formula, theory, remark, reaction energy for separately adsorbed reactants and products [eV]
"CH3NCCH2(ads) → CH3NC(ads) + CH2(ads) on RhSi(011) with Si termination, MnP structure type, axes b < a < c", r2SCAN+rVV10//rev-vdW-DF2, not checked against measurements, 1.03